Computed values

1. adsorbate-free Si(001)-(2×1) strained biaxially by +1.5% in the surface plane, neutral Sn atom on Si's site, A = 2.44 nm² per surface cell: RPBE//r²SCAN+rVV10 (remark: r2SCAN+rVV10 missed its lab check; includes a rearrangement of the surface) segregation energy from the ninth atomic layer to the third atomic layer (under a dimer row) (negative if favourable) -0.11 eV